Calculated properties

P3RhSi3 (space group P21); r2SCAN meta-GGA; Rh 4d electron count per atom (filled states) 8.3; centre of gravity of the occupied Rh 4d states with respect to the top of the valence band -2.85 eV; Si 3p electron count per atom (filled states) 2.5; P 3p electron count per atom (filled states) 3.6; centre of gravity of the occupied P 3p states with respect to the top of the valence band -3.77 eV
K5Sb3Sn (space group P21/c), recoil-free γ-ray resonance absorption by tin-119; r²SCAN+rVV10; δ_IS (Sn, rel. to CaSnO3 or SnO2) 1.88 mm/s; tin quadrupole splitting Δ 0.51 mm/s; electric field gradient (EFG) V_zz at tin nuclei -5.65 ×10²¹ V/m²; quadrupole asymmetry parameter for tin 0.75